DFT-LDA predicts that the V_La[0] defect in lanthanum nickel silicide LaNi₂Si₂ (space group P4/nmm, tetragonal) (simulation box of 30 atoms) has a density of states within about 0.4 eV of the Fermi level of 0.617 states/eV per atom.
GGA-PBEsol gives the W_Sn defect in fluorite-type Sn₂Pt (space group Fm-3m, cubic) (on 1 of 16 sublattice sites) a density of states within about 0.4 eV of the Fermi level of 0.435 states/eV per atom.
AM05 gives the Sn_Al defect in intermetallic RuNiGaAl (space group Pmmm, orthorhombic) (x_Sn = 25%) a density of states within about 0.4 eV of the Fermi level of 0.405 states/eV per atom.
HSE06 hybrid DFT gives a neutral Nb-on-Zr antisite in ZrNbGe2Sb2 (space group P4mm) (24-atom cell) a density of states within about 0.4 eV of the Fermi level of 0.243 states/eV per atom.
HSE06 hybrid DFT gives the Al_Sn defect in A15 SnMo₃ (space group Pm-3n, cubic) (on 1 of 8 sublattice sites) a density of states within about 0.4 eV of the Fermi level of 0.445 states/eV per atom.
r2SCAN meta-GGA predicts that the C_N defect in lanthanum zirconium nitride LaZrN₂ (space group R-3m, rhombohedral) (on 1 of 14 sublattice sites) has a density of states within about 0.4 eV of the Fermi level of 0.262 states/eV per atom.
HSE06 hybrid DFT predicts that the C_S defect in Y₈BTe₄S₃ (space group R-3m, rhombohedral) (on 1 of 6 sublattice sites) has a density of states within about 0.4 eV of the Fermi level of 0.275 states/eV per atom.
WC predicts that Ta4AlC3 (space group P63/mmc) has a density of states within about 0.4 eV of the Fermi level of 0.306 states/eV per atom.
GGA-PBEsol predicts that the silver copper chloride AgCu₂Cl₄ (space group P-42m, tetragonal) has a density of states within about 0.4 eV of the Fermi level of 0.924 states/eV per atom, a spin polarisation near the Fermi level of -15.22 % and a largest spin moment on one atom of 0.161 μB.
N12 gives the V_Fe[0] defect (next to 8 Fe, 2 Ge and 2 Si) in ordered Fe₃Ge₀.₅Si₀.₅ (space group P4/mmm, tetragonal) (simulation box of 32 atoms) a density of states within about 0.4 eV of the Fermi level of 0.950 states/eV per atom, a spin polarisation near the Fermi level of -53.23 %, a net spin moment of the cell of 47.69 μB and a largest spin moment on one atom of 2.170 μB.
rVV10 predicts that the tantalum tungsten sulfide TaW₃S₈ (space group Imm2, orthorhombic) has a density of states within about 0.4 eV of the Fermi level of 0.258 states/eV per atom.
r2SCAN meta-GGA gives the Gaᵢ[0] defect in intermetallic Sr₂IrCu₃Ga₄ (space group P-4m2, tetragonal) (simulation box of 30 atoms) a density of states within about 0.4 eV of the Fermi level of 0.408 states/eV per atom.
r2SCAN meta-GGA gives the V_Ga[0] defect (next to 6 Ga and 6 Ti) in titanium niobium gallium carbide TiNbGaC (space group P-6m2, hexagonal) (simulation box of 32 atoms) a density of states within about 0.4 eV of the Fermi level of 0.387 states/eV per atom.
HSE06 hybrid DFT gives a neutral Pd-on-Al antisite (14-fold site) in Pd4CuAl3 (space group P4/mmm) (32-atom cell) a density of states within about 0.4 eV of the Fermi level of 0.267 states/eV per atom.
GGA-PBEsol gives the Sn_Ga defect in a sheet of nickel gallium telluride Ni₃GaTe₂ (x_Sn = 25%) a density of states within about 0.4 eV of the Fermi level of 0.618 states/eV per atom.
HSE06 hybrid DFT gives Sc₃As₂S (space group C2/m, monoclinic) a density of states within about 0.4 eV of the Fermi level of 0.253 states/eV per atom.